Computed values

With HSE06-D3(BJ)//r2SCAN+rVV10, we obtain for the etch step (*Si)(*SiH)2Si• + CH2F2(g) → (*Si)(*SiH)2SiF + CH2F(g) (the dangling bond taking F from CH2F2) on Si(110), with one H on each top Si atom (1.25 nm² cell) (remark: this method missed its lab check on barriers; semilocal DFT tends to lower or remove radicals' barriers) an E(TS) − E(adsorbed reactants) of 1.18 eV, an energy of the transition state with respect to the infinitely separated reactants of 1.05 eV, an energy barrier for the back reaction from the adsorbed product complex of 1.63 eV and a max(E_later − E_earlier) over all pairs of states on the reaction pathway, desorption included of 1.18 eV.
With HSE06+D3(BJ), we obtain for a near-interfacial O_i defect in the a-SiO2/single-layer MoS2 heterostructure (7.8 Å inward from interface 2 in amorphous SiO2, bonded to 1 O + 1 Si at q = 0 and to 2 Si at q = -2) (remark: one site in one model; a metastable level; this method missed its lab check; includes rebonding) a mass-weighted distortion ΔQ (0/-1) of 13.6 amu^½ Å.
Calculations on Hacac adsorbed on Al/Cu-terminated η2-CuAl(001) (axes b < c < a) (Hacac: acetylacetone (enol)) with detailed balance with unit sticking on RPBE//rev-vdW-DF2 (remark: the same calculation in rev-vdW-DF2 missed its lab check on binding energies) yield a log10(kd/s⁻¹) for desorption at 200 °C of 8.9, a log10(kd/s⁻¹) for desorption at 300 °C of 10.7 and a log10(kd/s⁻¹) for desorption at 400 °C of 12.0.
Calculations on Cd on Hf's site in monoclinic HfO2 (P21/c) (charge -1, spin 1/2, about C1 symmetry, nucleus: O with 2 Hf at 1.98 to 2.04 Å and 1 Cd at 2.15 Å, 2.76 Å from the atom with the most spin) with PBEsol on HSE06 geometries (remark: this charge is never the stable one) yield an isotropic hyperfine interaction with the oxygen-17 nucleus of -11.0 MHz, a uniaxial hyperfine constant b of the oxygen-17 nucleus (A∥ = a + 2b) of -9.83 MHz, a ¹⁷O CQ of -1.93 MHz and a N↑ − N↓ in the atom's Voronoi cell of 0.061 electrons.
Calculations on the band of the Si-O stretch of OH bonded to Hf and Si (one mode per cell) at the reacting site after the step O-H* + HfCl4 → O-HfCl3* + HCl on amorphous SiO2 with 4.1 OH per nm² (1.5 nm² cell) with PBEsol (remark: such values missed their lab check in r2SCAN+rVV10; one small patch, and a learned potential made the glass; the product may have lower forms) yield a harmonic frequency of 821 cm-1.
With r2SCAN+rVV10//rev-vdW-DF2, we obtain for the reaction RuCp2* → Ru(cyclo[CCHCHCHCH])(Cp)* + H* on Ru(10-15) precovered with 11.8 H per nm² (simulation cell of 1.69 nm² in the surface plane) (remark: the same calculation in rev-vdW-DF2 missed its lab check on clean surfaces' barriers) an ETS − E(gas-phase reactant) of -2.09 eV.
With RPBE at r2SCAN's lattice, we obtain for the Be(In)–Si(In) complex in InP (charge 0, Cs symmetry, local vibrational mode: the highest of 12 found about its light atoms) (remark: further local modes may be missing; the cell may be too small) a harmonic vibrational frequency (64-site supercell, single k-point) of 487 cm-1.
With r2SCAN+rVV10//rev-vdW-DF2, we obtain for CHCHC* scission to CHCC* + H* on Si-terminated ZrSi2 (021) (axis convention c < a < b) (remark: the same calculation in rev-vdW-DF2 missed its lab check; a much lower path may exist) an energy barrier for the surface reaction from the adsorbed initial state of 1.52 eV.